According to DFT-PBE, PaCo₂Si₂ (#139) has a density ρ of 9.07 g cm⁻³, an energy above the convex hull of competing phases of -87 meV atom⁻¹, a cohesive energy Ec of 5.98 eV per atom and a density of states at the Fermi level of 0.87 per eV per atom.
According to r2SCAN+U, Cs₂MnP₂O₇ (#59) has a mean atomic volume of 23.4 Å3/atom.